Calculations on Au<sub>3</sub>Pt<sub>2</sub>Ba in P6/mmm, hexagonal with PBEsol yield a G<sub>VRH</sub> of 47.99 GPa, an aggregate Young's modulus Y (VRH) of 128.2 GPa, a stiffness matrix element C11 of 165.9 GPa, a stiffness matrix element C12 of 91.17 GPa, a stiffness matrix element C13 of 109.6 GPa and a stiffness matrix element C33 of 247.3 GPa.

With PBEsol, we obtain for Ga<sub>3</sub>In<sub>2</sub>Sb<sub>5</sub> in I-4m2, tetragonal a G<sub>VRH</sub> of 25.18 GPa, an aggregate Young's modulus Y (VRH) of 64.17 GPa, a stiffness matrix element C11 of 84.48 GPa, a stiffness matrix element C12 of 21.57 GPa, a stiffness matrix element C13 of 35.69 GPa and a stiffness matrix element C33 of 71.52 GPa.

Calculations on Sn<sub>2</sub>Si<sub>7</sub>C<sub>3</sub> in Cm, monoclinic with PET-OMat-S (machine-learned potential) yield a G<sub>VRH</sub> of 30.14 GPa, an aggregate Young's modulus Y (VRH) of 82.16 GPa, a highest phonon frequency at q = 0 for the cell used in the calculation of 725.0 cm⁻¹, a Hill-averaged Poisson ratio of 0.363, a hardness (Vickers, empirical estimate) of 4.550 GPa and a polycrystalline longitudinal elastic wave velocity v<sub>l</sub> of 6.009 km/s.

With PBEsol, we obtain for OsRuSrO<sub>6</sub> in P312, trigonal (remark: doubtful) a G<sub>VRH</sub> of 38.66 GPa, an aggregate Young's modulus Y (VRH) of 102.8 GPa, a stiffness matrix element C11 of 214.7 GPa, a stiffness matrix element C12 of 130.8 GPa, a stiffness matrix element C13 of 63.44 GPa and a stiffness matrix element C33 of 90.59 GPa.

Calculations on GaHg<sub>2</sub>AgSe<sub>3</sub>S in Cm, monoclinic with PET-OMat-S (machine-learned potential) yield a G<sub>VRH</sub> of 16.00 GPa, an aggregate Young's modulus Y (VRH) of 43.04 GPa, a highest phonon frequency at q = 0 for the cell used in the calculation of 292.2 cm⁻¹, a ΔE<sub>mix</sub> vs. I-42m AgHg<sub>2</sub>GaSe<sub>4</sub> and I-42m AgHg<sub>2</sub>GaS<sub>4</sub> of 2.169 meV per atom, a Hill-averaged Poisson ratio of 0.345 and a polycrystalline longitudinal elastic wave velocity v<sub>l</sub> of 3.238 km/s.

With PET-OMat-S (machine-learned potential), we obtain for Mo<sub>4</sub>CrTa in P2/m, monoclinic a G<sub>VRH</sub> of 97.92 GPa, an aggregate Young's modulus Y (VRH) of 257.9 GPa, a Hill-averaged Poisson ratio of 0.317, a polycrystalline longitudinal elastic wave velocity v<sub>l</sub> of 5.758 km/s, a S-wave velocity of the polycrystalline material of 2.983 km/s and a Debye temperature (elastic) of 398.6 K.

Calculations on CuTlF<sub>3</sub> in I4/mcm, tetragonal with SevenNet-l3i5 (machine-learned potential) yield a G<sub>VRH</sub> of 14.96 GPa, an aggregate Young's modulus Y (VRH) of 39.37 GPa, a stiffness matrix element C11 of 45.51 GPa, a stiffness matrix element C12 of 12.55 GPa, a stiffness matrix element C13 of 39.90 GPa and a stiffness matrix element C33 of 119.7 GPa.

With PET-MAD-S 1.6 (machine-learned potential), we obtain for GaPdMg<sub>3</sub> in Pmmn, orthorhombic a G<sub>VRH</sub> of 28.48 GPa, an aggregate Young's modulus Y (VRH) of 74.27 GPa, a Hill-averaged Poisson ratio of 0.304, a polycrystalline longitudinal elastic wave velocity v<sub>l</sub> of 4.786 km/s, a S-wave velocity of the polycrystalline material of 2.540 km/s and a Debye temperature (elastic) of 318.2 K.